Calculated properties

| Compound | Space group | System | observed | Theory | Remark | Result |
|---|---|---|---|---|---|---|
| TiAg2Al9 | P4/mmm | - | - | r2SCAN+D3(BJ)-ATM | - | density of states within about 0.4 eV of the Fermi level 0.388 states/eV per atom |
| AuCa2Ge2 | C2/m, No. 12 | - | - | DFT (PBEsol) | - | density of states within about 0.4 eV of the Fermi level 0.306 states/eV per atom |
| Au8In | C2/m, No. 12 | - | - | DFT (PBEsol) | - | density of states within about 0.4 eV of the Fermi level 0.300 states/eV per atom |
| AsSc | Cmcm, No. 63 | - | - | BEEF-vdW | - | density of states within about 0.4 eV of the Fermi level 0.173 states/eV per atom |
| MnFeCoPt | P4mm | Ni substituting for Mn (next to 1 Co, 8 Fe and 5 Mn), 16.7% Ni | - | TM | - | density of states within about 0.4 eV of the Fermi level 0.965 states/eV per atom; spin polarisation near the Fermi level -9.27 %; net spin moment of the cell 42.62 μB; largest spin moment on one atom 3.180 μB |
| BiCdZr | P4/nmm, No. 129 | - | - | DFT (PBEsol) | - | density of states within about 0.4 eV of the Fermi level 0.491 states/eV per atom |
| GeSi12C3 | Cm | B substituting for C (site 1 of 3), 1 in 6 | - | DFT (r2SCAN) | - | density of states within about 0.4 eV of the Fermi level 0.081 states/eV per atom |
| Co2LaPSi | I4mm, No. 107 | V_P^{0}, 25-atom host supercell | - | DFT (r2SCAN) | - | density of states within about 0.4 eV of the Fermi level 0.642 states/eV per atom; spin polarisation near the Fermi level 6.49 %; net spin moment of the cell 6.158 μB; largest spin moment on one atom 0.714 μB |
| V6RhSi | Pm-3 | As substituting for Si, 1 in 4 | - | DFT (r2SCAN) | - | density of states within about 0.4 eV of the Fermi level 1.075 states/eV per atom |
| Mg2Si | P4/nmm | neutral Si vacancy, 24-atom cell | - | DFT (PBEsol) | doubtful | density of states within about 0.4 eV of the Fermi level 0.281 states/eV per atom |
| AgMo5NbPt | Pmm2, No. 25 | Au_Ag, 1-in-4 replacement | - | r2SCAN+SOC | - | density of states within about 0.4 eV of the Fermi level 0.947 states/eV per atom |
| orthorhombic Al6Mn | - | - | - | TPSS | - | density of states within about 0.4 eV of the Fermi level 0.331 states/eV per atom |
| TiAl3-type Pt3V | - | - | Pt3V (phase not stated): ordered moment = 1 μB (for V, 1.7 K, atomically ordered) | rev-vdW-DF2 | - | density of states within about 0.4 eV of the Fermi level 0.973 states/eV per atom; spin polarisation near the Fermi level 19.28 %; largest spin moment on one atom 0.575 μB |
| AlFe2Ti | P4/mmm, No. 123 | - | - | DFT (PBEsol) | - | density of states within about 0.4 eV of the Fermi level 0.970 states/eV per atom; spin polarisation near the Fermi level -37.68 %; largest spin moment on one atom 0.440 μB |
| 1T-PdSe2 | P-3m1, No. 164 | - | - | WC | - | density of states within about 0.4 eV of the Fermi level 0.403 states/eV per atom |
| GdCo9Si2 | I41/amd | Mn substituting for Co (12-fold site), 1 in 18 | - | GAM | - | density of states within about 0.4 eV of the Fermi level 1.090 states/eV per atom; spin polarisation near the Fermi level -58.31 %; net spin moment of the cell 38.4 μB; largest spin moment on one atom 6.621 μB |
| AlGe3La2Pt4 | P-4m2, No. 115 | Ba_La, 1-in-8 replacement | - | DFT (PBEsol) | - | density of states within about 0.4 eV of the Fermi level 0.563 states/eV per atom |
| PdRh4V5 | P4/mmm, No. 123 | - | - | HISS | doubtful: the k-mesh, or the interpolation on it, may be too coarse | density of states within about 0.4 eV of the Fermi level 0.724 states/eV per atom |
| CGeSi | P1, No. 1 | Sb_Ge (site 3 of 4), 1-in-8 replacement | - | GFN1-xTB (tight binding) | doubtful: it relaxed to a cell whose proportions differ from the given one's by over 8% | density of states within about 0.4 eV of the Fermi level 0.225 states/eV per atom |
| Ga13Mg3 | Amm2, No. 38 | Zn_Ga (site 3 of 7), 1-in-26 replacement | - | DFT (PBEsol) | - | density of states within about 0.4 eV of the Fermi level 0.366 states/eV per atom |
| Al4Co | I4/mmm, No. 139 | V_Al^{0} (13-fold site), 25-atom host supercell | - | DFT (PBEsol) | - | density of states within about 0.4 eV of the Fermi level 0.453 states/eV per atom |
| orthorhombic Cu2GeSe3 | - | Si_Cu, 1-in-10 replacement | - | hybrid DFT (HSE06) | doubtful: the average over energy may be far from the value at the Fermi level itself, and can even change the other way | density of states within about 0.4 eV of the Fermi level 0.098 states/eV per atom |
| C6Cr23 | Fm-3m, No. 225 | Mo_Cr (3-fold site), 1-in-23 replacement | - | DFT (PBEsol) | - | density of states within about 0.4 eV of the Fermi level 0.830 states/eV per atom |
| Ag9Sr3Zn2 | Immm, No. 71 | - | - | r2SCAN+SOC | - | density of states within about 0.4 eV of the Fermi level 0.367 states/eV per atom |